Calculated properties

crystal & case & method & remark & thermochemical threshold energy at 0 K [eV] \\
\hline
the gas-phase ion-pair formation e⁻ + HfOBr → HfO⁺ + Br⁻ + e⁻ & - & ωB97M-V//ωB97X-D3(BJ) & not checked against measurements & 8.18 \\
the gas-phase dissociative electron attachment e⁻ + TiF4(thf) → TiF3(thf) + F⁻ & thf: tetrahydrofuran & PBE0-D3(BJ)//ωB97X-D3(BJ) & not checked against measurements & 2.05 \\
gas-phase ion-pair formation e⁻ + SnMe2(iPr) → SnMe2⁻ + iPr⁺ + e⁻ & - & B2GP-PLYP-D3(BJ)//ωB97X-D3(BJ) & not checked against measurements & 7.93 \\
gas-phase DEA reaction SnOBr + e⁻ → SnO⁻ + Br & - & CCSD(T)//ωB97X-D3(BJ) & not checked against measurements & 0.52 \\
gas-phase dissociative electron attachment e⁻ + SnCl3(acac) → SnCl3⁻ + acac & acac: acetylacetonato & ωB97M-V//ωB97X-D3(BJ) & not checked against measurements & -1.00 \\
gas-phase dissociative electron attachment e⁻ + SnH(NMe2) → Sn(NMe2) + H⁻ & - & CCSD(T)//ωB97X-D3(BJ) & not checked against measurements & 2.00 \\
dissociative ionization of gaseous ZrCl2(OH) by electron impact to give ZrCl2 + OH⁺ + 2 e⁻ & - & ωB97M-V//ωB97X-D3(BJ) & not checked against measurements & 18.68 \\
gas-phase electron-impact dissociative ionization e + SiH2FBr → SiHFBr⁺ + H + 2e & - & PBE0-D3(BJ)//ωB97X-D3(BJ) & not checked against measurements & 11.75 \\
gas-phase dissociative ionization e⁻ + Si(NH2)(NMe2) → Si(NMe2)⁺ + NH2 + 2 e⁻ & - & B2GP-PLYP-D3(BJ)//ωB97X-D3(BJ) & not checked against measurements & 10.49 \\
gas-phase dissociative electron attachment e⁻ + nOctSH → CH3CH2CH2CH2CH2CH2CH2CHSH⁻ + H & parent molecule: 1-octanethiol & ωB97M-V//ωB97X-D3(BJ) & not checked against measurements & 3.30 \\
gas-phase ion-pair dissociation e⁻ + InFBr2 → InBr2⁺ + F⁻ + e⁻ & - & CCSD(T)//ωB97X-D3(BJ) & not checked against measurements & 8.99 \\
gas-phase electron-impact dissociative ionization IrH(CO)3 + e⁻ → H⁺ + Ir(CO)3 + 2e⁻ & - & ωB97M-V//ωB97X-D3(BJ) & not checked against measurements & 16.86 \\
the gas-phase ion-pair formation e⁻ + RhCp(CO)(SMe2) → RhCp(SMe2)⁻ + CO⁺ + e⁻ & - & ωB97M-V//ωB97X-D3(BJ) & not checked against measurements & 15.74 \\
gas-phase dissociative electron attachment e⁻ + La(iPrCp)3 → La(iPrCp)2⁻ + iPrCp & - & r²SCAN-D4//ωB97X-D3(BJ) & not checked against measurements; a ground state's spin is unsure & 3.49 \\
gas-phase DEA channel InH3(NH3) + e⁻ → InH3⁻ + NH3 & - & B2GP-PLYP-D3(BJ)//ωB97X-D3(BJ) & not checked against measurements & 0.25 \\
gas-phase dissociative ionization e⁻ + GaH(OiPr) → Ga(OiPr) + H⁺ + 2 e⁻ & - & B2GP-PLYP-D3(BJ)//ωB97X-D3(BJ) & not checked against measurements & 14.54 \\
gas-phase dissociative ionization e⁻ + AlH2(NEtMe) → AlH2 + NEtMe⁺ (rearranged) + 2 e⁻ & - & r²SCAN-D4//ωB97X-D3(BJ) & not checked against measurements & 9.10 \\
the gas-phase dissociative ionization e⁻ + CI2 → CI⁺ + I + 2 e⁻ & - & CCSD(T)//ωB97X-D3(BJ) & - & 10.42 \\
I⁻ formation via the gas-phase ion-pair process CdI + e → I⁻ + Cd⁺ + e & - & CCSD(T)//ωB97X-D3(BJ) & not checked against measurements & 6.88 \\
the gas-phase ion-pair formation e⁻ + TeOF4 → TeF4⁺ + O⁻ + e⁻ & - & PBE0-D3(BJ)//ωB97X-D3(BJ) & not checked against measurements & 12.34 \\
the gas-phase dissociative ionization e⁻ + Sb(CF3) → Sb + CF3⁺ + 2 e⁻ & - & PBE0-D3(BJ)//ωB97X-D3(BJ) & not checked against measurements & 11.08 \\
the gas-phase ion-pair formation e⁻ + RuCp(CO)2 → RuCp(CO)⁻ + CO⁺ + e⁻ & - & B2GP-PLYP-D3(BJ)//ωB97X-D3(BJ) & not checked against measurements & 15.14 \\
gas-phase dissociative electron attachment e⁻ + PdCp(allyl) → Pd(allyl) + Cp⁻ & - & r²SCAN-D4//ωB97X-D3(BJ) & not checked against measurements & 1.56 \\
gas-phase ion-pair formation e⁻ + iBu → iPr⁺ + CH2⁻ + e⁻ & parent molecule: isobutyl radical & B2GP-PLYP-D3(BJ)//ωB97X-D3(BJ) & not checked against measurements & 10.80 \\
gas-phase dissociative ionization e⁻ + TiCl3(StBu) → TiCl3⁺ + StBu + 2 e⁻ & - & B2GP-PLYP-D3(BJ)//ωB97X-D3(BJ) & not checked against measurements & 11.82 \\
dissociative electron capture by gaseous ScI2(OH) to give ScI(OH) + I⁻ & - & B2GP-PLYP-D3(BJ)//ωB97X-D3(BJ) & not checked against measurements & 0.95 \\
gas-phase dissociative electron attachment e⁻ + HfCp2(OMe)2 → HfCp(OMe)2⁻ + Cp & - & B2GP-PLYP-D3(BJ)//ωB97X-D3(BJ) & not checked against measurements & 3.70 \\
the gas-phase dissociative electron attachment e⁻ + NH2Cl → NH2⁻ + Cl & - & CCSD(T)//ωB97X-D3(BJ) & not checked against measurements & 1.79 \\
gas-phase DEA channel CHF2OCH3 + e⁻ → CHF2⁻ + OCH3 & parent molecule: difluoromethyl methyl ether & ωB97M-V//ωB97X-D3(BJ) & not checked against measurements & 3.53 \\
gas-phase dissociative ionization e⁻ + Si(NH2)(OMe) → Si(OMe) + NH2⁺ + 2 e⁻ & - & B2GP-PLYP-D3(BJ)//ωB97X-D3(BJ) & not checked against measurements & 15.48 \\
gas-phase DEA reaction NiF3 + e⁻ → NiF2⁻ + F & - & PBE0-D3(BJ)//ωB97X-D3(BJ) & not checked against measurements & -0.20 \\
gas-phase dissociative ionization e⁻ + CoMe(CO)4 → CoMe(CO)3⁺ + CO + 2 e⁻ & - & PBE0-D3(BJ)//ωB97X-D3(BJ) & not checked against measurements; the double hybrid and the other functionals disagree & 8.55 \\